DFT results

W$_{3}$Ge$_{2}$Si$_{4}$ in C2/m, (010) surface plane, t$_{film}$ = 4.6 Å
functional: DFT (PBE)
remark: doubtful: it includes the strain energy of another functional's geometry
surface energy: 1.94 J/m2